a shorted capacitor of tetragonal (P4mm) PbZr0.5Ti0.5O3 (001) between Ni(001) electrodes, 16 cation planes thick, ending in (Zr,Ti)O2 below and PbO above, ordered alloy, fcc Ni strained to fit the film, single domain, at the bottom electrode
functional: RPBE on r2SCAN+rVV10 geometries
remark: the same calculation in r2SCAN+rVV10 missed its lab check; an interface reacted; carriers spilled into the film in r2SCAN+rVV10, so barriers and fields reflect a pinned band edge, not the interface; includes any change in the interface's bonding
change in the electron barrier on polarization switching (pointing away from the electrode minus toward it): 1.55 eV

shorted PbZr0.5Ti0.5O3 FeCAP (P4mm phase, (001) orientation) with LaO-terminated LaNiO3(001) on both sides, 17 metal-cation planes, (Zr,Ti)O2-ended, ordered alloy, cubic perovskite LaNiO3 coherently strained to the film, abrupt and single-domain
functional: LDA on r2SCAN+rVV10 geometries
remark: the same calculation in r2SCAN+rVV10 missed its lab check; the electrode is strained by up to 5.1%; sensitive to spin; carriers spilled into the film in r2SCAN+rVV10, so barriers and fields reflect a pinned band edge, not the interface; includes any change in the interface's bonding
change in the electron barrier on polarization switching (pointing away from the electrode minus toward it): 1.68 eV

slab of Pca2_1 Hf0.5Zr0.5O2(111) in contact on both sides with the (111) surface of short-circuited rhodium electrodes, 6 cation planes thick, ordered alloy, fcc Rh strained to fit the film, abrupt single-domain model, polarization counted from cubic fluorite, with 1 O removed for each outermost cation at its top interface, at the top electrode
functional: LDA on r2SCAN+rVV10 geometries
remark: the same calculation in r2SCAN+rVV10 missed its lab check; includes any change in the interface's bonding
change in the electron barrier on polarization switching (pointing away from the electrode minus toward it): 0.26 eV

ferroelectric o-phase (Pca21) Hf0.5Zr0.5O2 (001) layer between two grounded W (110) contacts, 8 cation planes thick, ordered alloy, bcc W strained to fit the film, abrupt single-domain model, polarization counted from cubic fluorite, with 1/6 O added for each outermost cation at its top interface, at the bottom electrode
functional: RPBE on r2SCAN+rVV10 geometries
remark: the same calculation in r2SCAN+rVV10 missed its lab check; includes any change in the interface's bonding
change in the electron barrier on polarization switching (pointing away from the electrode minus toward it): -0.43 eV

polar Pca2_1 Hf0.5Zr0.5O2(001) slab between two RuAl(110) electrodes held at the same potential, 8 cation planes thick, ordered alloy, CsCl-type RuAl strained to fit the film, abrupt single-domain model, polarization counted from cubic fluorite, with 1/2 O removed for each outermost cation at its top interface, at the top electrode
functional: TASK on r2SCAN+rVV10 geometries
remark: the same calculation in r2SCAN+rVV10 missed its lab check; includes any change in the interface's bonding
change in the electron barrier on polarization switching (pointing away from the electrode minus toward it): -0.22 eV

a shorted capacitor of tetragonal (P4mm) PbZr0.5Ti0.5O3 (001) between Rh(001) electrodes, 16 cation planes thick, ending in (Zr,Ti)O2 below and PbO above, ordered alloy, fcc Rh strained to fit the film, single domain, at the bottom electrode
functional: LDA on r2SCAN+rVV10 geometries
remark: the same calculation in r2SCAN+rVV10 missed its lab check; the electrode is strained by up to 6.0%; an interface reacted; includes any change in the interface's bonding
change in the electron barrier on polarization switching (pointing away from the electrode minus toward it): 0.66 eV

wurtzite Al0.67Sc0.33N(0001) capacitor with short-circuited Pt(111) electrodes, 8 cation planes thick, ordered alloy with zigzag chains of the rarer cation, fcc Pt strained to fit the film, abrupt single-domain model, with 1 N removed and 1 O added for each outermost cation at its top interface, at the bottom electrode
functional: spin-polarized r2SCAN+rVV10 on geometries relaxed without spin
remark: the same calculation in r2SCAN+rVV10 missed its lab check; a band edge is near the Fermi level in r2SCAN+rVV10, so carriers may spill into the film; includes any change in the interface's bonding
change in the electron barrier on polarization switching (pointing away from the electrode minus toward it): -0.62 eV

a shorted capacitor of polar (Pca21) HfO2 (001) between Mo(110) electrodes, 8 cation planes thick, bcc Mo strained to fit the film, abrupt single-domain model, polarization counted from cubic fluorite, with 1/2 N added for each outermost cation at its top interface, at the bottom electrode
functional: TASK on r2SCAN+rVV10 geometries
remark: the same calculation in r2SCAN+rVV10 missed its lab check; includes any change in the interface's bonding
change in the electron barrier on polarization switching (pointing away from the electrode minus toward it): -0.51 eV

ferroelectric o-phase (Pca21) HfO2 (001) layer between two grounded W (110) contacts, 8 cation planes thick, bcc W strained to fit the film, abrupt single-domain model, polarization counted from cubic fluorite, with 1 O added for each outermost cation at its top interface, at the bottom electrode
functional: TASK on r2SCAN+rVV10 geometries
remark: the same calculation in r2SCAN+rVV10 missed its lab check; includes any change in the interface's bonding
change in the electron barrier on polarization switching (pointing away from the electrode minus toward it): -0.61 eV

a shorted capacitor of wurtzite Al0.67Sc0.33N (0001) between Mo(110) electrodes, 8 cation planes thick, ordered alloy with zigzag chains of the rarer cation, at +2% biaxial strain, bcc Mo strained to fit the film, abrupt single-domain model
functional: PBEsol on r2SCAN+rVV10 geometries
remark: the same calculation in r2SCAN+rVV10 missed its lab check; the electrode is strained by up to 5.7%; includes any change in the interface's bonding
change in the electron barrier on polarization switching (pointing away from the electrode minus toward it): -0.22 eV

ferroelectric Pca2_1 Hf0.5Zr0.5O2(001) film sandwiched between N-terminated TiN(111) electrodes under short-circuit conditions, 8 cation planes thick, ordered alloy, rock-salt TiN strained to fit the film, abrupt single-domain model, polarization counted from cubic fluorite, with 1/2 O added for each outermost cation at its top interface, at the bottom electrode
functional: RPBE on r2SCAN+rVV10 geometries
remark: the same calculation in r2SCAN+rVV10 missed its lab check; an electrode reconstructed; includes any change in the interface's bonding
change in the electron barrier on polarization switching (pointing away from the electrode minus toward it): -2.05 eV

ferroelectric o-phase (Pca21) Hf0.5Zr0.5O2 (001) layer between two grounded Mo (110) contacts, 8 cation planes thick, ordered alloy, bcc Mo strained to fit the film, abrupt single-domain model, polarization counted from cubic fluorite, with V in place of all the outermost cations and 1/2 O added for each outermost cation at its top interface, at the top electrode
functional: LDA on r2SCAN+rVV10 geometries
remark: the same calculation in r2SCAN+rVV10 missed its lab check; sensitive to spin; includes any change in the interface's bonding
change in the electron barrier on polarization switching (pointing away from the electrode minus toward it): -0.08 eV

wurtzite Zn0.67Mg0.33O(0001) capacitor with short-circuited Rh(111) electrodes, 8 cation layers, ordered zigzag chains of the minority cation, mismatch taken up by straining the fcc Rh, abrupt interfaces, no domain walls
functional: LDA on r2SCAN+rVV10 geometries
remark: the same calculation in r2SCAN+rVV10 missed its lab check; a band edge is near the Fermi level in r2SCAN+rVV10, so carriers may spill into the film; includes any change in the interface's bonding
change in the electron barrier on polarization switching (pointing away from the electrode minus toward it): -0.56 eV

ferroelectric o-phase (Pca21) HfO2 (111) layer between two grounded Ru (0001) contacts, 6 cation planes thick, hcp Ru strained to fit the film, abrupt single-domain model, polarization counted from cubic fluorite, with 1/2 N added for each outermost cation at its top interface, at the bottom electrode
functional: PBEsol on r2SCAN+rVV10 geometries
remark: the same calculation in r2SCAN+rVV10 missed its lab check; includes any change in the interface's bonding
change in the electron barrier on polarization switching (pointing away from the electrode minus toward it): -0.13 eV

ferroelectric o-phase (Pca21) HfO2 (001) layer between two grounded Ta (110) contacts, 8 cation layers thick, bcc Ta strained to match the film, single domain with abrupt interfaces, polarization relative to cubic fluorite
functional: LDA on r2SCAN+rVV10 geometries
remark: the same calculation in r2SCAN+rVV10 missed its lab check; includes any change in the interface's bonding
change in the electron barrier on polarization switching (pointing away from the electrode minus toward it): -0.66 eV

(0001)-oriented wurtzite Al0.67Sc0.33N between short-circuited titanium-terminated TiN(111) electrodes, 8 cation planes thick, ordered alloy with zigzag chains of the rarer cation, rock-salt TiN strained to fit the film, single domain, with Al in place of the metal of the electrode's first plane at its top interface, at the bottom electrode
functional: RPBE on r2SCAN+rVV10 geometries
remark: the same calculation in r2SCAN+rVV10 missed its lab check; the electrode is strained by up to 5.6%; an interface reacted; includes any change in the interface's bonding
change in the electron barrier on polarization switching (pointing away from the electrode minus toward it): -0.98 eV

ferroelectric o-phase (Pca21) ZrO2 (001) layer between two grounded W (110) contacts, 8 cation planes thick, bcc W strained to fit the film, abrupt single-domain model, polarization counted from cubic fluorite, with 1/2 O removed and 1/2 F added for each outermost cation at its top interface, at the bottom electrode
functional: TASK on r2SCAN+rVV10 geometries
remark: the same calculation in r2SCAN+rVV10 missed its lab check; includes any change in the interface's bonding
change in the electron barrier on polarization switching (pointing away from the electrode minus toward it): -0.37 eV

ferroelectric o-phase (Pca21) Hf0.5Zr0.5O2 (111) layer between two grounded Re (0001) contacts, 6 cation layers, ordered alloy, hcp Re strained to match the film, abrupt interfaces, single domain, polarization referenced to cubic fluorite
functional: LDA on r2SCAN+rVV10 geometries
remark: the same calculation in r2SCAN+rVV10 missed its lab check; includes any change in the interface's bonding
change in the electron barrier on polarization switching (pointing away from the electrode minus toward it): -0.14 eV

(0001)-oriented wurtzite-type Al0.67Sc0.33N between Ru(0001) electrodes at zero bias, 8 cation planes thick, ordered alloy with zigzag chains of the rarer cation, hcp Ru strained to fit the film, abrupt single-domain model, with 1/3 N removed for each outermost cation at its top interface, at the bottom electrode
functional: RPBE on r2SCAN+rVV10 geometries
remark: the same calculation in r2SCAN+rVV10 missed its lab check; includes any change in the interface's bonding
change in the electron barrier on polarization switching (pointing away from the electrode minus toward it): -0.37 eV

(0001)-oriented wurtzite-type ZnO between Hf(0001) electrodes at zero bias, 8-cation-plane film, A3 (hcp) Hf strained to the film's in-plane lattice, single domain
functional: RPBE on r2SCAN+rVV10 geometries
remark: the same calculation in r2SCAN+rVV10 missed its lab check; an interface reacted; sensitive to the k-mesh; a band edge is near the Fermi level in r2SCAN+rVV10, so carriers may spill into the film; includes any change in the interface's bonding
change in the electron barrier on polarization switching (pointing away from the electrode minus toward it): -0.20 eV

short-circuited CoSi2(001)/Hf0.5Zr0.5O2(001)/CoSi2(001) capacitor with a ferroelectric Pca2_1 film and Si-terminated electrodes, 8 cation planes thick, ordered alloy, fluorite-type CoSi2 strained to fit the film, abrupt single-domain model, polarization counted from cubic fluorite, with 1/2 N added for each outermost cation at its top interface, at the top electrode
functional: r2SCAN+rVV10
remark: this method missed its lab check; the electrode is strained by up to 5.1%; includes any change in the interface's bonding
change in the electron barrier on polarization switching (pointing away from the electrode minus toward it): 0.21 eV
effective screening length: 0.017 Å

ferroelectric Pca2_1 HfO2(001) film sandwiched between Ti-terminated TiN(111) electrodes under short-circuit conditions, 8 cation planes thick, rock-salt TiN strained to fit the film, abrupt single-domain model, polarization counted from cubic fluorite, with 1/2 F added for each outermost cation at its top interface, at the top electrode
functional: RPBE on r2SCAN+rVV10 geometries
remark: the same calculation in r2SCAN+rVV10 missed its lab check; includes any change in the interface's bonding
change in the electron barrier on polarization switching (pointing away from the electrode minus toward it): 0.50 eV

(0001)-oriented wurtzite-type AlN between Ru(0001) electrodes at zero bias, 8 cation planes thick, hcp Ru strained to fit the film, abrupt single-domain model, with 1/3 N added for each outermost cation at its top interface, at the top electrode
functional: LDA on r2SCAN+rVV10 geometries
remark: the same calculation in r2SCAN+rVV10 missed its lab check; includes any change in the interface's bonding
change in the electron barrier on polarization switching (pointing away from the electrode minus toward it): -0.45 eV